Task: estimate the r²SCAN+rVV10 on rescaled r²SCAN geometries result for Ar trapped at a vacancy of Sc in ScAl (space group Pm-3m) (Ar next to 8 Al and 6 Sc) (remark: not checked against measurements).
Answer: interstitial Ar–vacancy binding energy without zero-point correction (positive = attractive) 3.75 eV and zero-point-corrected vacancy binding energy E_bind of interstitial Ar (ZPE from r2SCAN, positive when binding is favorable) 3.76 eV